Q: What does DFT (r2SCAN) give for Ce2Fe2O3S2 (space group I4/mmm)?
A: The average Bader charge of Ce is 2.10 e, the average Bader charge of Fe is 1.15 e, the average Bader charge of O is -1.32 e and the average Bader charge of S is -1.27 e.

Q: What does DFT (r2SCAN) give for PrCoC2 (space group Cc)?
A: The average Bader charge of Pr is 1.73 e, the average Bader charge of Co is 0.14 e and the average Bader charge of C is -0.94 e.